First-principles data

freestanding (0001)-oriented film of wurtzite AlN (P63mc, 4 cation layers thick), 2×2 supercell, 3 F⁻ adsorbed on the positive surface and as many H⁺ on the negative surface per 33 Å² cell
functional: r2SCAN+rVV10
remark: not checked against measurements
surface stress along the cell's 6.20 Å edge (positive if tensile): 1.73 N/m
surface stress perpendicular to the cell's 6.20 Å edge (positive if tensile): 0.00 N/m
magnitude of the shear surface stress along the cell's 6.20 Å edge: 0.00 N/m